Calculated properties

Al$_3$AuPt$_2$Zr$_3$ [#189], (10$\bar{1}$0) face, d$_{slab}$ = 17.7 Å; SOGGA; work function 3.68 eV
RuBa$_2$O$_2$Se$_2$ [#12], (010) face, d$_{slab}$ = 10.0 Å; PBEsol; work function 2.79 eV
Ru$_2$Sc$_3$Mg [#123], (110) face, d$_{slab}$ = 6.8 Å; r2SCAN+D3(BJ)-ATM; work function 3.92 eV
ScAlGe [P4/nmm], (100) surface, 11.6 Å film; PBEsol; work function 3.89 eV
RuNb$_5$ [#123], (110) face, d$_{slab}$ = 9.1 Å; vdW-DF2; work function 4.65 eV
ZrTe [P4/nmm], sheet, 2 layers; HSE06+D3(BJ); work function 3.60 eV
IrRu$_5$ [#189], (10$\bar{1}$0) face, d$_{slab}$ = 16.2 Å; LDA; work function 4.75 eV
CuW$_4$Ta$_5$ [#123], (101) face, d$_{slab}$ = 12.6 Å; r2SCAN+SOC; work function 3.94 eV
Al$_2$Hf$_3$ [#136], (100) face, d$_{slab}$ = 11.2 Å; r2SCAN+SOC; work function 3.83 eV
AlRu$_2$Ce$_2$, (010) slab, roughly 10 Å in thickness, outermost Ce sites occupied by Lu; HSE06 (remark: doubtful: the cells may differ in a second way, such as a distortion that only some of them made, so their differences needn't come from the stated change); work function 3.07 eV
Co$_2$Fe$_2$Mn$_3$ [#160], (11$\bar{2}$0) face, d$_{slab}$ = 6.0 Å; PBEsol (remark: doubtful); work function 4.30 eV
Hf$_4$C$_3$N, (110) slab, ~11 Å slab cut parallel to {100} of the cubic parent structure, with Ge occupying the outermost C sites; HSE06; work function 4.36 eV
Zr$_2$BN [#63], (001) face, d$_{slab}$ = 8.0 Å; r2SCAN; work function 3.17 eV
ZnAg$_4$Ca$_5$ [#123], (101) face, d$_{slab}$ = 10.7 Å; PBEsol; work function 3.28 eV
platinum monoboride [#164], (11$\bar{2}$0) face, d$_{slab}$ = 7.7 Å; HSE06; work function 5.20 eV
VTi$_3$C$_2$N$_2$ [#8], (010) face, d$_{slab}$ = 5.9 Å; PBEsol; work function 3.86 eV
PdPtCo$_3$ [#160], (11$\bar{2}$0) face, d$_{slab}$ = 9.2 Å; optPBE-vdW; work function 4.79 eV
Y$_3$La$_2$ [#166], (11$\bar{2}$0) face, d$_{slab}$ = 5.4 Å; HSE06; work function 2.80 eV
VWZr$_2$C$_4$ [#160], (11$\bar{2}$0) face, d$_{slab}$ = 7.9 Å; HSE06; work function 3.48 eV
TcAg$_2$Br$_6$, Zn$_{\mathrm{Ag}}$ in a sheet, 1 out of 8; HSE12s; work function 6.70 eV
In$_4$ZnBa [#63], (110) face, d$_{slab}$ = 13.5 Å; HSE06; work function 3.18 eV
Zn$_2$AgAu$_2$Sr [#164], (10$\bar{1}$0) face, d$_{slab}$ = 7.7 Å; r2SCAN+SOC; work function 4.36 eV
ordered Hf$_{0.5}$Zr$_{0.5}$B$_2$ [#191], (11$\bar{2}$0) face, d$_{slab}$ = 9.4 Å; r2SCAN+SOC; work function 4.11 eV
Co4GaSe8 [F-43m], (001) surface, 5.0 Å film; HSEsol; work function 5.63 eV
Sc$_5$SiS$_4$ [#87], (110) face, d$_{slab}$ = 17.5 Å; MS-B86bl; work function 2.40 eV
MnAu8Cu2 [C2/m], (001) surface, 12.1 Å film; PBEsol; work function 4.75 eV
BaPt$_2$GeBi [#11], (100) face, d$_{slab}$ = 19.1 Å; HSE06; work function 3.59 eV
GaTi [#141], (001) face, d$_{slab}$ = 19.2 Å; PBEsol; work function 3.73 eV
ordered Ba$_{0.5}$Sr$_{1.5}$Zn [#12], (110) face, d$_{slab}$ = 8.6 Å; HSEsol; work function 2.59 eV
Al$_3$ZnMg$_3$ [#176], (0001) face, d$_{slab}$ = 11.7 Å; r2SCAN; work function 3.80 eV
GdPt2Si2 [P4/nmm], (100) surface, 8.3 Å film; HSE06; work function 4.30 eV
FeNi, (110) slab, ~10 Å slab cut parallel to {110} of the cubic parent structure, with Mn occupying the outermost Fe sites; HSE06 (remark: doubtful: the cells may be in different spin or electronic states, so their differences needn't come from the stated change); work function 3.81 eV